Calculations on the aqueous cleavage of the Ge-Si bond of GeH2(SiH3)-SiH3 (a cluster model of SiGe) by water (helped by NH3) (3 further explicit waters, etchant at 1 mol/L, direct path with no adduct) with ωB97M-V/SMD//B3LYP-D4 (remark: this method missed its lab check; ωB97M-V's barriers for Ge and SiGe are far above those from measured etch rates) yield a ΔG‡ component at 25 °C from the electronic energy in vacuum of 124.4 kJ mol⁻¹, a continuum solvation term of the activation Gibbs energy ΔG‡ at 25 °C of -12.2 kJ mol⁻¹, a zero-point correction to the Gibbs free energy barrier at 25 °C of -8.4 kJ mol⁻¹, a thermal enthalpy contribution to ΔG‡ at 25 °C of -0.4 kJ mol⁻¹ and an entropic contribution (−TΔS‡) to the Gibbs free energy of activation at 25 °C of 51.0 kJ mol⁻¹.

Calculations on HF(ads) + O(ads) → OH(ads) + F(ads) on Si-terminated tetragonal WSi2(112) with RPBE//rev-vdW-DF2 (remark: the surface itself rearranges; a lower minimum lies just before the saddle; the saddle is mainly another motion than the bond's breaking; the top lies below the separated reactants or products) yield a reaction barrier referenced to the separately adsorbed reactants of -0.16 eV.

Calculations on a C atom (bonded to 3 H and C; one of 2 alike) of intact adsorbed 3-hexyne on pristine ruthenium (0001) substrate (surface coverage 0.99 nm⁻²) with PBEsol ΔSCF on r2SCAN+rVV10 geometries (remark: its lab check passed, but had no case like this) yield a C 1s BE (vs. E_F, one-point calibration to experiment) of 284.34 eV.

Calculations on the Σ99 (771)[1-10] symmetric tilt grain boundary in fcc Rh with PBEsol + Landauer transport (remark: the same calculation in r2SCAN missed its lab check; a lower structure may exist) yield a specific resistance (resistance × area) of 0.383 fΩ m², a 1 − T̄ (T̄ = mean electron transmission probability) of 46.8 % and a Landauer conductance divided by cross-sectional area of 1.222 ×10¹⁵ S/m².

Calculations on the aqueous cleavage of the In-O bond of In(OH)2(H2O)-OIn(OH)2(H2O) (a cluster model of In2O3) by Cl⁻ (3 further explicit waters, etchant at 1 mol/L, a path on which the metal first binds the new group) with PBE0-D3(BJ)/SMD//B3LYP-D4 (remark: this method missed its lab check; the change with temperature is unreliable; the metal has fewer neighbors than in many solids, so may react far more easily than its film; the metal may hold too few waters; ωB97M-V's barriers on metals are below measured ones; forms with a further bridge, which can be much lower, were left out) yield a log10(k_Eyring/s⁻¹) per bond at 80 °C with 1 mol/L etchant of 7.7.

Calculations on the 84 O atoms in a-In–Ga–Zn–O with cation ratio In:Ga:Zn = 1:1:4 (quenched sample no. 3, free of defects) with r2SCAN (remark: such values missed their lab check; a learned potential made the glass) yield a mean absolute ¹⁷O NQCC (C_Q) over all O nuclei of 3.09 MHz, a ⟨abs(C_Q)⟩ of ¹⁷O over the 21 sites with 3 metal–O bonds each of 4.63 MHz and a ⟨abs(C_Q)⟩ of ¹⁷O over the 63 sites with 4 metal–O bonds each of 2.57 MHz.

With rev-vdW-DF2//r2SCAN+rVV10, we obtain for the removal of one surface atom as PF3(g) on InP (110) surface, bare before adsorption, with 20.4 × 10¹⁴ F atoms/cm² adsorbed (A = 1.47 nm² per surface cell) (remark: not checked against measurements; a rebuilt layer, which a real surface needn't reach; an upper bound) an E_rem, lowest value among the sites found, any ligands sourced from the surface of 0.27 eV.

With r2SCAN, we obtain for tetragonal (P42/nmc) ZrO2 with Al on 6.25% of the cation sites and compensating vacancies on 1.56% of the O sites (clamped to the polar phase's (111) plane at -1% biaxial strain, in its own lowest orientation, one quasi-random Zr30Al2O63 cell) (remark: not checked against measurements) a one third of the trace of the optical dielectric tensor of 4.92.

With HSE06 (partly with r2SCAN force constants) + T-matrix and Boltzmann transport, we obtain for As_Zn in rhombohedral ZnInGaO4 (R3m) (ordered structure, +3 charge state, defect concentration 1×10²⁰ cm⁻³, electron-phonon scattering neglected) (remark: the same calculation in r2SCAN missed its lab check on dopants that give free carriers; the defect's scattering is probably a little low; the real, disordered material conducts heat much less well) a κ_lat perpendicular to c at 300 K of 19.1 W/m-K and a lattice thermal conductivity along the c axis at 300 K of 13.4 W/m-K.

With HSE06 + Boltzmann transport with a constant mean free path, we obtain for tetragonal Pt5SiSb (P4/mmm) (crystal structure from r2SCAN) (remark: not checked against measurements) a transverse orbital magnetoresistance ratio averaged over three axes for field times mean free path of 100 T nm of 1.1 %, a transverse orbital magnetoresistance ratio averaged over three axes for field times mean free path of 1000 T nm of 33 %, an ordinary (orbital) longitudinal magnetoresistance averaged over three axes at a field–mean-free-path product of 100 T nm of 0.40 % and an ordinary (orbital) longitudinal magnetoresistance averaged over three axes at a field–mean-free-path product of 1000 T nm of 12 %.

Calculations on BH2N(C(CH3)(NCH3))(CH3) on Ni(111) with detailed balance with unit sticking on rev-vdW-DF2 (remark: this method missed its lab check on binding energies) yield a log10(k_d/s⁻¹) for desorption at 200 °C of -4.7, a log10(k_d/s⁻¹) for desorption at 300 °C of -0.4 and a log10(k_d/s⁻¹) for desorption at 400 °C of 2.6.

Calculations on N on Si's site at the Lomer edge dislocation in Si (Fd-3m) (Burgers vector 1/2⟨110⟩, line along ⟨110⟩, glide plane (001), core structure: 5/7 ring, one defect per 15.4 Å of line) with r2SCAN (remark: not checked against measurements; the crystal between the cell's cores is strongly sheared) yield a bulk defect level (+1/0) above E_v of 0.14 eV and a bulk defect level (0/-1) above E_v of 0.68 eV.

With LDA, we obtain for polar orthorhombic (Pca21) ZrO2 with Al on 12.5% of the cation sites and F on 6.25% of the anion sites (stress-free, one quasi-random Zr28Al4O60F4 cell, single domain, axis 1 the long one and 3 along the polarization as counted from fluorite) (remark: not checked against measurements; the polar phase is strongly distorted; a more distorted form of the stress-free polar phase is lower) a stiffness matrix element C44 of 71 GPa, a stiffness matrix element C55 of 44 GPa and a stiffness matrix element C66 of 83 GPa.

Calculations on Ru on Ge's site in α-quartz GeO2 (P3121) (in the growth that favours it most, with chemical potentials relative to the elements of 0 eV for Ru and -1.69 eV for Ge) with r2SCAN with HSE06 band edges (remark: an unsure finite-size correction; not checked against measurements) yield a charge-state -3 formation energy (E_F at the VB maximum) of 18.61 eV.

With r2SCAN on r2SCAN+rVV10 geometries, we obtain for a C atom (in C4HF5; bonded to H and 2 C) of reacted hexafluorobutadiene (split into C4HF5 (with H from the slab, on N) and F (with no bond to the surface)) on AlN(0001) with 0.75 ML NH2 and 0.25 ML NH3 together capping every top Al atom (surface coverage 1.00 nm⁻²) (remark: the slab has an unscreened polarization field; other products may be lower) a net Bader charge of the carbon atom in the ground state of 0.24 e, a final-state Bader charge of C, including the core-hole charge of -1.20 e and a core-hole-induced increase in the adsorbate's Bader electron count (overestimates CT) of 0.28.

Calculations on the reaction [RhCl(CO)2]2(g) + SiHCl3(g) + 2 H2(g) → Rh2Si(s) + 4 CO(g) + 5 HCl(g) with optB88-vdW//rev-vdW-DF2 (remark: this method missed its lab check, putting depositions too far uphill) yield a reaction energy from total electronic energies of 3.65 eV, a Δ_rG at 200 °C, p_i = 1 bar for every gas of 0.04 eV, a Δ_rG at 300 °C, p_i = 1 bar for every gas of -0.66 eV and a Δ_rG at 400 °C, p_i = 1 bar for every gas of -1.35 eV.

Calculations on O vacancy with added N near the amorphous Al2O3/amorphous InGaZnO4 interface (depth in a-Al2O3 = 1.4 Å, relative to interface 2) with HISS (remark: one site in one model; includes a wider rearrangement of the stack; the same calculation in HSE06 missed its lab check) yield a thermodynamic transition level ε(+3/0) relative to the valence band maximum of amorphous InGaZnO4 of 1.71 eV.

Calculations on the reaction O-H* + RuO4 → O-RuO3(OH)* on α-cristobalite SiO2(101) with 4.9 single silanols per nm² (1.63 nm² cell) with optB88-vdW//r2SCAN+rVV10 (remark: r2SCAN+rVV10 missed its lab check on barriers) yield a reaction barrier from the adsorbed state of 1.26 eV and a ΔE‡ relative to the separated reactants of 0.78 eV.

With r2SCAN, we obtain for interstitial O in wurtzite GaN (P63mc) (charge -2) an oxygen–gallium distance for the 3 closest gallium neighbors of 1.89 Å, a spring constant along the O–Ga axis for each of the 3 nearest Ga atoms of 9.6 eV/Å², an oxygen–nitrogen distance for the 3 closest nitrogen neighbors of 2.37 Å, a spring constant along the O–N axis for each of the 3 nearest N atoms of 8.1 eV/Å², an interatomic distance r between O and its 4th–6th closest Ga atoms of 2.49 Å and an O–Ga stretching force constant for the 4th to 6th nearest Ga atoms of -1.8 eV/Å².

Calculations on bond cleavage in MoNCl* yielding MoN* and Cl* on the Mo/N-terminated (001) facet of β-phase Mo2N with RPBE//rev-vdW-DF2 (remark: the saddle has no imaginary mode on a rigid slab) yield a forward activation barrier from the adsorbed reactant of 1.03 eV.

With RPBE//rev-vdW-DF2, we obtain for Mo(CH2CHCHCH2)(ads) on Mo(110) (remark: the same calculation in rev-vdW-DF2 missed its lab check) a formation energy (reference species: Mo(s), CH4(g), H2(g)) of 4.57 eV.

With PBEsol on HSE06 geometries, we obtain for the F_O–N_O center in bixbyite In2O3 (charge +1, spin 1/2, about C1 symmetry, nucleus: In with 5 O at 2.13 to 2.26 Å and 1 N at 2.20 Å, 2.2 Å from the atom with the most spin) a NQCC of ¹¹⁵In of -84.3 MHz and a Voronoi spin population of the atom of -0.005 electrons.

With LDA, we obtain for HfO2 (polar orthorhombic Pca2₁) doped with Dy on 6.25% of the cation sublattice and charge-balanced by vacancies on 1.56% of O sites (cell and ions relaxed to zero stress, single Hf30Dy2O63 SQS cell, single-domain state, 1 along the long axis, 3 along P measured from the fluorite phase) (remark: not checked against measurements) a piezoelectric charge constant d33 of -2.7 pm/V, a piezoelectric charge constant d31 of -0.8 pm/V, a piezoelectric charge constant d32 of -2.1 pm/V, a piezoelectric charge constant d15 of -1.3 pm/V, a piezoelectric charge constant d24 of 7.6 pm/V and a d33,f with in-plane substrate clamping, along c of -3.68 pm/V.

With rev-vdW-DF2, we obtain for cyclo[CH2CH2CHCHCH] on Ni-terminated δ-Ni2Si(100) (axes b < a < c) (remark: this method missed its lab check) a ΔE_form (ref. CH4(g) and H2(g)) of 3.90 eV.

With binary-encounter-Bethe (BEB) theory on Hartree-Fock orbitals with an ωB97M-V threshold, we obtain for gaseous Si(allyl)H3 (name: (allyl)silane) (remark: not checked against measurements) a k_iz (Maxwellian, T_e = 2 eV) of 2.8e-16 m³/s, a k_iz (Maxwellian, T_e = 3 eV) of 2.3e-15 m³/s, a k_iz (Maxwellian, T_e = 5 eV) of 1.5e-14 m³/s and a k_iz (Maxwellian, T_e = 10 eV) of 8e-14 m³/s.

With ωB97M-V without VV10//ωB97X-D3(BJ), we obtain for gaseous Ir(Me-amd)(CO)2 (name: dicarbonyl(N,N'-dimethylacetamidinato)iridium) a molecular dipole moment of 4.81 D.

With ωB97X-D3(BJ), we obtain for the reactant complex of the gas-phase protolysis NbF5 + HCOOH → Nb(HCOO)F4 + HF (singlet) a distance between the Nb and F atoms whose bond is broken in the reaction of 1.94 Å, a Nb–F Mayer BO (bond cleaved in the reaction) of 0.71, a distance between the H and O atoms whose bond is broken in the reaction of 1.00 Å, a H–O Mayer BO (bond cleaved in the reaction) of 0.89, a separation of the niobium and oxygen atoms between which the reaction forms a bond of 2.23 Å and a MBO of the Nb–O bond that forms in the reaction of 0.33.

With ωB97X-D3(BJ), we obtain for the gas-phase reaction Ru(chd)(CO)2 + SiF(OH)(OSiH3)2 → RuH(OSiF(OSiH3)2)(chd)(CO)2 (second reactant: a molecular model of a silanol beside a fluoride; surface modeled: silica; chd: 1,3-cyclohexadiene) an entropy of activation at 298 K and 1 bar (singlet pathway, from separated reactants) of -223.8 J/(mol K) and a ΔE_ZPE (singlet TS minus separated reactants) of -5.6 kJ mol⁻¹.

With RPBE, we obtain for a Si dangling bond bonded to three C atoms near the interface between nitrided SiO2 and the polar faces of 4H-SiC (0.7 Å into the 4H-SiC from interface 1, the Si face, (0001), of 4H-SiC against nitrided SiO2, total charge 0, reaction: Si-H + H′2 → Si-H′ + HH′) (remark: one path at one site in one model; the same calculation in HSE06 missed its lab check) an initial-state energy relative to the isolated neutral passivated site and gas-phase H2 of 0.66 eV, a transition state (TS) energy with the non-interacting neutral passivated defect and H2 gas molecule as the reference of 2.97 eV and a final-state energy relative to the isolated neutral passivated site and gas-phase H2 of 0.66 eV.

Calculations on the reaction Si-N + H2O → Si-OH + H-N of one molecule with one Si-N bond in silicon-rich hydrogenated amorphous silicon nitride (SiN:H) with 13% H (modelled as Si52N56H16) (at one 1.75 Å bond picked as typical, with the attacked Si bonded to 1 H and 3 N, and the leaving N to 3 Si at angles of 108° and 125° to the bond) with transition-state theory on r2SCAN+rVV10 (remark: not checked against measurements; the glass is a bond-switching model; other bonds change too; the attacked bond doesn't fully break; no tunnelling or back reaction) yield a log₁₀ A (pre-exponential factor A in s⁻¹, with zero-point correction, 25 °C) of 14.7, a base-10 logarithm of the unimolecular rate constant in s⁻¹ for reaction of the pre-reactive complex at 400 °C of -0.3, a common logarithm of the rate per bond in s⁻¹ at sorption equilibrium with 1 bar of gas at 400 °C of -4.4, a log₁₀ A (pre-exponential factor A in s⁻¹, with zero-point correction, 400 °C) of 13.7, a base-10 logarithm of the unimolecular rate constant in s⁻¹ for reaction of the pre-reactive complex at 900 °C of 5.4 and a common logarithm of the rate per bond in s⁻¹ at sorption equilibrium with 1 bar of gas at 900 °C of -0.2.

With PBE0-D3(BJ)/SMD//B3LYP-D4, we obtain for Si–Si scission by aqueous HF/CH3COOH in Si(SiH3)F2-SiH3 (Si cluster model) (microsolvated by 3 additional H2O, c(preassociated etchant) = 1 mol/L, associative path) (remark: this method missed its lab check; in ωB97M-V/SMD it lies below a neighboring minimum, so is no barrier from that side) a ΔG(separated reactants → TS3) at 25 °C with 2 H transfers in TS3 of 71.3 kJ mol⁻¹.

Calculations on Pd2Ga (Pnma) (r2SCAN structure, axes b < a < c) with PBEsol + Boltzmann transport with a constant mean free path (remark: the same calculation in r2SCAN missed its lab check) yield an apparent charge-carrier density from the modulus of the mean Hall constant at 295 K of 8.90 ×10²² cm⁻³ and a carrier Hall mobility normalised to a mean free path of 1 nm at 295 K of 0.532 cm²/(V s).